Q: What does PET-OMAD-S (machine-learned potential) give for Ti4InAlN2 [P-6m2]?
A: The elastic stiffness c44 is 97.78 GPa.

Q: What does rev-vdW-DF2 give for SnMgO2 [P4/nmm]?
A: The theoretical direct band gap is 1.849 eV.

Task: estimate the rev-vdW-DF2 result for WC [Fm-3m] (-1.5% biaxial strain in the (110) plane).
Answer: mean density of states in a window of roughly ±0.2 eV centred on E_F 0.526 states/eV per atom, total energy per atom referenced to zero strain 9.338 meV/atom and mean in-plane stress (negative in compression) -9.980 GPa

Q: What does PBEsol give for monoclinic NaOH [P2_1/m] ((001) biaxial strain, ε = -2%)?
A: The distance from hydrogen to the furthest atom in its first coordination sphere is 0.977 Å and the (001) out-of-plane strain is 0.996 %.

Task: estimate the LDA result for In2Ga3AlAs6 [P3m1] (-0.5% biaxial strain in the (0001) plane).
Answer: total energy per atom referenced to zero strain 0.540 meV/atom and mean in-plane stress (negative in compression) -0.737 GPa

Q: What does PBE give for NaAg2NbTe4 [I-42m]?
A: The cell volume per atom is 35 Å³/atom.

Q: What does PBEsol give for IrSn2 [Fm-3m] (under 2 GPa pressure) (remark: without LO-TO splitting)?
A: The highest optical phonon frequency at Γ is 157 cm^-1.

Q: What does PW91 give for Ba2ZnBi2 [Ibam] ((010) biaxial strain, ε = +3%) (remark: doubtful: the gap is so narrow that the bands may be crossed or inverted)?
A: The theoretical energy band gap is 0.0 eV.

Q: What does PBE give for Co3SeSi2S [R3m]?
A: The theoretical energy band gap is 0.0 eV.

Q: What does PBEsol give for Mn6In2CN [P4/mmm] ((001) biaxial strain, ε = -1.5%)?
A: The cell volume per atom is 11 Å³/atom.

Task: estimate the HSE06 result for K2TaPO6 [Fm-3m].
Answer: theoretical direct band gap 4.377 eV

Task: estimate the MACE-MPA-0 (machine-learned potential) result for PbSnHfTiO6 [F-43m] (remark: without LO-TO splitting).
Answer: highest optical phonon frequency at Γ 791 cm^-1

Q: What does PBE give for ScGaN2 [R-3m]?
A: The softest optical mode frequency at q = 0 (negative if unstable) is 124.5 cm^-1.

Task: estimate the rSCAN result for Nb5MoN6 [P-6m2] ((0001) biaxial strain, ε = +1.6%).
Answer: cell volume per atom 11 Å³/atom

Q: What does PBE give for PbSnBi2 [P3m1] (+1.5% (0001) biaxial strain, out-of-plane dimension fixed) (remark: doubtful)?
A: The Fermi velocity averaged over the Fermi surface is 5.503 10⁵ m/s.

Q: What does PW91 give for AuCdGe8 [Cmmm]?
A: The cell volume per atom is 22 Å³/atom.